First-principles data

Within DFT-LDA, Pb2Sn2SeSTe2 (P4/mmm) (1 + 1 superlattice) is found to have a volume of 28.8 Å³/atom.
Within r2SCANh, CsCaYTe3 (Cmcm) is found to have a calculated band gap of 2.37 eV.
Within revPBE, MgZnSi2O6 (Cm) (1/1 superlattice) is found to have a calculated band gap of 3.10 eV.
Within r2SCAN meta-GGA, fluorite-type NiSi2 is found to have a density of states within about 0.4 eV of the Fermi level of 0.262 states/eV per atom.
Within r2SCAN meta-GGA, ordered AlSb0.5As0.5 (P-4m2) (1/1 superlattice) is found to have a calculated band gap of 1.05 eV.
A 2D sheet of SnS2 (180°-twisted bilayer, S-on-S stacking) was studied in HSEsol, where its calculated smallest direct gap equals 2.493 eV.
A sheet of InGaSeTe was studied in PBE0@PBE (remark: doubtful), where its ionization energy equals 5.63 eV.
Within MACE-MPA-0+D3(BJ) (machine-learned potential), a 2D sheet of PbHgTe2 (parallel-stacked bilayer, Te on top of Te) is found to have a binding energy of the two layers of 0.187 J/m².
GeSSe (P3m1) was studied in PET-MAD-S 1.6+D3(BJ) (machine-learned potential), where its elastic constant C44 equals 8.42 GPa, its highest zone-centre vibration of the computed cell equals 362.0 cm⁻¹ and its Poisson's ratio (Hill average) equals 0.287.
Within GFN1-xTB (tight binding), InAl2As2P (P3m1) is found to have a volume of 23.0 Å³/atom.
Within DFT-LDA, a 2D sheet of PtClBr (remark: doubtful) is found to have a work function of 5.49 eV.
CuPt-ordered GaP0.5As0.5 (R3m) was studied in DFT (PBEsol), where its volume equals 21.3 Å³/atom.
Sc2TaNbO8 (Cmmm) (1/1 superlattice) was studied in r2SCAN meta-GGA, where its mean electron mass equals 0.97 m_e.
Within MACE-MPA-0 (machine-learned potential), MnFeS2O8 (C2/m) (1/1 superlattice) is found to have an elastic Debye temperature of 421.8 K.
Within rev-vdW-DF2, a 2D sheet of Ti2Te2P is found to have an energy of formation of -0.90 eV/atom.
A 2D sheet of PtSSe (180°-twisted bilayer, Se-on-Se stacking) was studied in PBE+D3(BJ), where its calculated smallest direct gap equals 1.163 eV.